Computed values

Q: What does r2SCAN+rVV10 give for BiSbTe (P3m1, No. 156)?
A: The formation energy from the elements is -0.1 eV per atom.

Task: estimate the LDA result for BiSiB₃O₈ (P2₁/c, No. 14).
Answer: theoretical density 5.30 g cm⁻³

Task: estimate the GGA-PBEsol result for LiCoNbSe4 (R3m).
Answer: logarithmic average phonon frequency ω_log 12.0 meV, London penetration depth λ_L in the clean limit 127 nm, clean-limit coherence length 23 nm, superconducting gap variation over the Fermi surface 104 % and product λ⟨ω²⟩ of EPC constant and mean square phonon frequency 263 meV²

Q: What does r2SCAN+D4 give for Y₂Se₃ (Cmcm, No. 63)?
A: The volume per atom is 26 Å³ per atom.

Task: estimate the r2SCAN+rVV10 result for Ra₂LaI₂Br₅ (P2₁/m, No. 11).
Answer: volume per atom 36 Å³ per atom

Q: What does PBE, from the Fermi surface give for YCCl (C2/m)?
A: The direction-averaged plasma frequency is 3.65 eV.

Q: What does r2SCAN+rVV10 give for LiLaBr₄ (I4₁/a, No. 88)?
A: The volume per atom is 29 Å³ per atom.

Task: estimate the r²SCAN result for Zn₆Ge₃Se₅S₇ (Cm, No. 8).
Answer: theoretical density 4.31 g cm⁻³, decomposition energy ΔE_d (compound minus competing phases) 29 meV per atom and atomisation energy per atom 3.24 eV per atom

Task: estimate the an independent-particle absorption spectrum (r2SCAN+rVV10, shifted to HSE06's gap) result for KZnSb (P6₃/mmc, No. 194).
Answer: Δn(589 nm) 1.056, index of refraction at 589 nm 3.32 and theoretical optical absorption edge minus bandgap 0.02 eV

Q: What does DD-r2SCANH with spin-orbit coupling give for Na₂MgSnTe₄ (I4̄, No. 82)?
A: The theoretical band gap E_g is 2.2 eV.

Task: estimate the r²SCAN result for Y₃CSb (Cmcm, No. 63) (wavelength: 633, thickness: 10).
Answer: minimum ħω_p over polarizations 1.76 eV, reflectivity at 633 nm 37 %, negative of the ratio of the real to the imaginary part of the permittivity at 633 nm 0.00, lightness in CIE L*a*b* colour space 68, CIELAB red–green component -1 and colour coordinate b* 0.00

Task: estimate the r2SCAN+D4 result for Li₄ZnO₃ (I4̄m2, No. 119).
Answer: theoretical density 3.30 g cm⁻³ and decomposition energy ΔE_d (compound minus competing phases) 46 meV per atom

Q: What does r2SCAN+rVV10 give for In2TeBr (R-3m)?
A: The magnetic moment is 0.0 μ_B/atom.

Q: What does r²SCAN give for InS (Pnnm, No. 58)?
A: The formation energy from the elements is -0.7 eV per atom.
Experiment gives InS (Pnnm) a formation enthalpy of -133.9 kJ/mol, or -0.6939 eV/atom (298 K).

Task: estimate the GGA-PBEsol result for TiSiS (P4/nmm).
Answer: logarithmic average phonon frequency ω_log 32.1 meV and product λ⟨ω²⟩ of EPC constant and mean square phonon frequency 175 meV²

Q: What does HSE06 give for CaBe₂N₂ (P3̄m1, No. 164)?
A: The theoretical direct gap E_g^dir is 4.25 eV, the theoretical density is 3.16 g cm⁻³ and the decomposition energy ΔE_d (compound minus competing phases) is 89 meV per atom.

Task: estimate the r2SCAN+rVV10 result for PbInI₅ (P4/n, No. 85).
Answer: electron DOS mass 1.58 m_e, m*_e along the lightest axis 0.79 m_e, maximum directional electron effective mass 1.22 m_e, energy separation to the next conduction band at the CBM 0.58 eV, density of states effective mass of holes m_dh 3.14 m_e and smallest principal effective mass of holes 0.15 m_e

Q: What does r²SCAN give for NaCuAs (P4/nmm)?
A: The volume per atom is 18 Å³ per atom.

Task: estimate the r2SCAN+D4 result for Y₂Cl₃ (C2/m, No. 12).
Answer: formation energy from the elements -2.2 eV per atom

Task: estimate the DD-RSH-CAM with spin-orbit coupling result for CaZn2P2 (P-3m1).
Answer: theoretical DD-RSH-CAM E_g(min. direct) − E_g(fundamental) 0.53 eV

Task: estimate the GGA-PBE result for Y₂PtAu (Fm3̄m, No. 225).
Answer: magnetic moment 0.0 μ_B/atom

Task: estimate the an optimally tuned hybrid (PBE-based) result for SrBiAlO₄ (Cm, No. 8).
Answer: tuned fraction of short-range exact exchange 25.3 % and spread of the WF selected for tuning 1.26 Å²

Q: What does r²SCAN give for KNaCu₂F₆ (P2/m, No. 10)?
A: The formation energy from the elements is -2.3 eV per atom.

Task: estimate the r2SCAN+rVV10 result for LiVMo₃O₁₂ (P1, No. 1).
Answer: magnetic moment 0.0 μ_B/atom

Task: estimate the r²SCAN result for TiNbRhH2 (P4/nmm).
Answer: theoretical density 7.75 g cm⁻³, decomposition energy ΔE_d (compound minus competing phases) 40 meV per atom, atomisation energy per atom 4.73 eV per atom and density of states at the Fermi level 0.45 per eV per atom

Task: estimate the r²SCAN result for Ti2NiN (Cmcm).
Answer: magnetic moment 0.0 μ_B/atom

Q: What does r2SCAN+rVV10 give for KIO₂F₂ (Pca2₁, No. 29) (window: 120 400)?
A: The position of the strongest Raman peak between 120 and 400 cm⁻¹ is 318 cm⁻¹, the Raman efficiency of the most intense line between 120 and 400 cm⁻¹ is 78.7 10⁻⁹ per cm and steradian, the total Raman scattering efficiency in the 120–400 cm⁻¹ range (excluding LO modes) is 372.8 10⁻⁹ per cm and steradian, the integrated intensity of the strongest Raman peak between 120 and 400 cm⁻¹ relative to the whole spectrum is 6 % and the highest zone-centre vibrational wavenumber excluding the longitudinal-optical (LO) shift is 849 cm⁻¹.

Q: What does HSE06 give for LiHF2 (Pmn21)?
A: The formation energy from the elements is -2.4 eV per atom.
When LiHF2 (R-3m) is measured, the formation enthalpy is -225.22 kcal/mol (298 K).

Q: What does r2SCAN with independent particles and HSE06's gap give for Sn₂Nb₂O₇ (I4₁, No. 80)?
A: The high-frequency dielectric constant ε_∞ in the independent-particle approximation is 6.78, the variation of the optical absorption onset with polarisation is 0.18 eV, the theoretical maximum solar cell efficiency for a film 500 nm thick is 24.0 % and the optical absorption coefficient α at 589 nm is 5.07 per μm.

Task: estimate the r²SCAN result for ScNbO₄ (Pnc2, No. 30).
Answer: magnetic moment 0.0 μ_B/atom

Q: What does r2SCAN+rVV10 give for LiAlCl₄ (I4₁/a, No. 88)?
A: The magnetic moment is 0.0 μ_B/atom.

Q: What does GGA-PBEsol give for Ru₂PtBe (P4mm, No. 99)?
A: The theoretical density is 13.69 g cm⁻³ and the density of states at the Fermi level is 0.55 per eV per atom.